Simulation summary

1. Ta6FeIr (Pm-3, #200): r2SCAN+rVV10 ΔHf -0.23 eV/atom
2. BaFe2Si2 (I4/mmm), (101) surface, 3.8 Å film: HISS density of electronic states g(E) within roughly 0.2 eV on either side of the Fermi level 0.316 states/eV per atom, maximum site-projected spin moment 2.773 μB
3. Mg5Ag4Cu (P4/mmm, #123), neutral Ag monovacancy (8-fold site), 40-atom cell, from the pure elements: MACE-MPA-0 (machine-learned potential) formation energy E_f 0.82 eV
4. HfZr2C3(001) (I4/mmm, #139), 13.9 Å film: SevenNet-l3i5 (machine-learned potential) surface energy γ 1.87 J/m²
5. HfZr2S2Se4 (Cm): optB88-vdW (remark: doubtful: it includes the strain energy of another functional's geometry) ΔHf -1.56 eV/atom
6. SrCa2LaNi (P4/mmm), neutral Ni vacancy, 30-atom cell, from the pure elements: PET-OMat-S (machine-learned potential) formation energy E_f 0.76 eV
7. K2AuP (Cmcm, #63), Hg atom occupying an Au lattice site, 1 in 8: MS1 calculated widest band gap in the vicinity of the Fermi level 1.000 eV, calculated HOMO-LUMO energy gap ΔEHL 0.000 eV
8. W3SnS7Se (P3m1, #156), neutral F interstitial, 36-atom cell: DFT-HSE06 density of electronic states g(E) within roughly 0.4 eV on either side of the Fermi level 0.100 states/eV per atom
9. BaUSi2O8 (Cmcm), Sb substituting for Si, 1 in 4: DSH (remark: doubtful) calculated widest band gap in the vicinity of the Fermi level 3.647 eV
10. Sc2GaAlN4 (C2/m, #12), neutral N monovacancy (next to 2 Al, 1 Ga and 3 Sc), 32-atom cell: DFT-r2SCAN average nearest-neighbor outward relaxation at the defect site 0.061 Å, largest host-atom relaxation distance 0.131 Å
11. SrPtAuAl5(100) (Imm2, #44), 4.1 Å film: DFT-r2SCAN vacuum work function 3.72 eV
12. W2MoCrN4(11-20) (P-6m2, #187), 7.0 Å film: r2SCAN+rVV10 surface energy γ 2.84 J/m²
13. WRu2Zn(110) (Fm-3m, #225), 4.3 Å film: DFT-PBEsol density of electronic states g(E) within roughly 0.2 eV on either side of the Fermi level 0.901 states/eV per atom
14. Ba3Hf2MnO9 (P-3m1), neutral Cu interstitial, 30-atom cell: DFT-HSE06 calculated HOMO-LUMO energy gap ΔEHL 1.970 eV, total spin magnetic moment of the cell 7 μB, maximum site-projected spin moment 3.459 μB
15. Au12ZnCu3 (Im-3m, #229): DFT-r2SCAN density of electronic states g(E) within roughly 0.4 eV on either side of the Fermi level 0.273 states/eV per atom, energy relative to the composition-weighted average of Au3Cu and Au3Zn in their Pm-3m forms -4.176 meV atom⁻¹
16. PbFCl-type PbFI, 2D form, 2 layers: r2SCAN+rVV10 calculated lowest direct bandgap 2.455 eV